{"formula": "unsupported 6-cation-layer slab model of the brookite TiO2 (100) surface", "case": "indexed on a 9.2 × 5.4 × 5.1 Å cell, with 1 × (3 O replaced by 2 N) on each face per 28 Å² cell", "xc": "HSE06 on r2SCAN+rVV10 geometries", "remark": "not checked against measurements; these methods wrongly put other TiO2 phases below rutile", "energy relative to the bulk rutile (P42/mnm) phase and free NH3 and H2O at 0 K [meV per cation]": 987.1, "excess energy of the underlying bulk polymorph over bulk rutile (P42/mnm) [meV per cation]": -41.7}